Calculations on the (100) surface of RbNa2AuO2 (Pnnm) (11.2 Å film) with HISS+SOC yield an electron affinity χ of 1.7 eV.
Calculations on the (100) surface of MnCoGa (I4mm) (4.4 Å film) with HSE06 yield a calculated energy band gap of 0.0 eV.